{"compound": "H₂(ads) → 2 H(ads) on Ir(111) with 5.8 preadsorbed I atoms per nm²", "system": "simulation cell of 1.03 nm² in the surface plane", "method": "optB88-vdW//rev-vdW-DF2", "remark": "the same calculation in rev-vdW-DF2 missed its lab check on clean surfaces' barriers; an adsorbed state may be short-lived; only a state on top of the layer, and a chemisorbed one may have been missed; no saddle, as the path falls straight to the products", "activation energy along the proposed path, from the adsorbed reactant [eV]": 0.06}
{"compound": "MoF₆* → MoF₅* + F* on Si-terminated tetragonal MoSi₂(112) with 14.5 F/nm² preadsorbed", "system": "simulation cell of 1.24 nm² in the surface plane", "method": "RPBE//rev-vdW-DF2", "remark": "the surface itself rearranges; the layer rearranges into a lower form than its reference; it may split as it lands; the layer has a lower arrangement that the search missed; counts from the reactant's rearranged layer; the top may be too high, as its layer is in a higher form than the reactant's; may include a further rebuilding of the surface; no saddle was found on the path; the reactant is unbound in this method, so this means little", "activation energy along the proposed path, from the adsorbed reactant [eV]": 0.33}
{"compound": "surface reaction Hf(NH)F(ads) → Hf(HF)N(ads) on HfN(100) with Hf/N termination", "method": "r2SCAN+rVV10//rev-vdW-DF2", "remark": "the same calculation in rev-vdW-DF2 missed its lab check; probably too high; no saddle, and the path may rise further; a reactant or product has no intact minimum", "activation energy along the proposed path, from the adsorbed reactant [eV]": 3.23}